Formula & Space group & Theory & Shear modulus [GPa] & Young's modulus (Y) [GPa] \\
\hline
Zr10ON10 & P3 & DFT (r2SCAN) & 134 & 336 \\
Sc2AsS & P63/mmc & DFT (r2SCAN) & 67 & 163 \\
KLiO & Cmce, no. 64 & r2SCAN+rVV10 & 21 & 54 \\
Mg3Be8Al6Ge2N16 & P-3m1, no. 164 & DFT (r2SCAN) & 135 & 327 \\
Cu4Te2SeS & I-42m, no. 121 & r2SCAN+rVV10 & 15 & 41 \\
Mg2RuAl & P4mm, no. 99 & DFT (r2SCAN) & 56 & 134 \\
ErGa & Cmcm, no. 63 & DFT (r2SCAN) & 51 & 125 \\
Fe8Co16Sn7Si & Fm-3m, no. 225 & DFT (r2SCAN) & 88 & 228 \\
Ti3Ni2Pt6Cu & P4/mmm, no. 123 & DFT (r2SCAN) & 98 & 259 \\
Zn4BeS5 & I-4m2, no. 119 & DFT (r2SCAN) & 40 & 103 \\
La5InN4 & P63/mmc & DFT (r2SCAN) & 42 & 108 \\
Sm3IrIn5 & P-62m, no. 189 & DFT (r2SCAN) & 36 & 89 \\
CuTcO4 & P3_121, no. 152 & r2SCAN+U+rVV10 & 5 & 14 \\
ErMo15C8 & P1, no. 1 & DFT (r2SCAN) & 143 & 368 \\
NaTaTe2 & P31m, no. 157 & r2SCAN+rVV10 & 29 & 73 \\
Ca5Y4Ge10 & Cmmm, no. 65 & DFT (r2SCAN) & 42 & 103 \\
MgBe2Al2N4 & P-3m1, no. 164 & DFT (r2SCAN) & 143 & 345 \\
ZnAl6As4Se4 & Pm & r2SCAN+rVV10 & 33 & 84 \\
HfSn3F12 & P-1, no. 2 & DFT (r2SCAN) & 13 & 29 \\
Hf2Co & Fd-3m, no. 227 & DFT (r2SCAN) & 55 & 146 \\
RbGa4Ge & Pmn2_1, no. 31 & r2SCAN+rVV10 & 13 & 33 \\
Nb3Os2Ir3 & P4_2/n, no. 86 & DFT (r2SCAN) & 136 & 353 \\
GaTeBr & Pnnm, no. 58 & r2SCAN+rVV10 & 14 & 34 \\
CsIrTe2 & R-3m, no. 166 & r2SCAN+rVV10 & 29 & 73 \\